Simulation summary

Compound & Space group & Theory & Calculated E_gap [eV] \\
\hline
Pd-Au-In-Sn compound Pd2Au8InSn & P-1 & PBEsol & 0.00 \\